First-principles data

formula & space group & functional & remark & result \\
\hline
gudmundite (FeSbS) & - & r2SCAN + spin-orbit coupling & The undoped crystal's own electrons and holes change the coefficient by 10 μV/K or more up to 10¹⁸ per cm³ at 600 K and up to 10²⁰ at 900 K, and the second set's often at heavier doping and lower temperature too. Those values, of which some even have their sign reversed, hang on the gap, and on giving electrons and holes the same relaxation time. r2SCAN usually makes a gap too narrow & undoped electrical conductivity over relaxation time along the best-conducting direction at 600 K 0.0072 ×10¹⁸ per Ω m s; undoped electrical conductivity over relaxation time along the best-conducting direction at 900 K 0.17 ×10¹⁸ per Ω m s; undoped electrical conductivity over relaxation time along the second principal axis at 600 K 0.0064 ×10¹⁸ per Ω m s; undoped electrical conductivity over relaxation time along the second principal axis at 900 K 0.15 ×10¹⁸ per Ω m s; electrical conductivity divided by relaxation time (undoped, third-best conducting axis, 600 K) 0.0053 ×10¹⁸ per Ω m s; electrical conductivity divided by relaxation time (undoped, third-best conducting axis, 900 K) 0.14 ×10¹⁸ per Ω m s \\
GaGeAsSe & P3m1 & r2SCAN + spin-orbit coupling & The undoped crystal's own electrons and holes change the coefficient by 10 μV/K or more up to 10¹⁸ per cm³ at 900 K, and the second set's often at heavier doping and lower temperature too. Those values hang on the gap, and on giving electrons and holes the same relaxation time. r2SCAN usually makes a gap too narrow. HSE06 gives these bands a gap of 1.10 eV & undoped conductivity σ along lattice vector a divided by scattering time τ at 600 K 0.0034 ×10¹⁸ per Ω m s; undoped conductivity σ along lattice vector a divided by scattering time τ at 900 K 0.077 ×10¹⁸ per Ω m s; intrinsic c-axis conductivity per unit relaxation time (σ_c/τ) at T = 600 K 0.0076 ×10¹⁸ per Ω m s; intrinsic c-axis conductivity per unit relaxation time (σ_c/τ) at T = 900 K 0.16 ×10¹⁸ per Ω m s \\